First-principles data

Ba3 O1 Si1 (space group #221) by r²SCAN+rVV10 -> permittivity at 633 nm (ε1) 6.6, permittivity at 633 nm (ε2) 12
Cd1 Ni1 Zr1 (space group #63) by r2SCAN -> permittivity at 633 nm (ε1) -0.16, permittivity at 633 nm (ε2) 28
Co1 Pd1 Sn1 Ti1 (space group #216) by r2SCAN -> permittivity at 633 nm (ε1) 5.6, permittivity at 633 nm (ε2) 16
Ca1 N2 Nb1 (space group #166) by r2SCAN -> permittivity at 633 nm (ε1) 5.1, permittivity at 633 nm (ε2) 2.6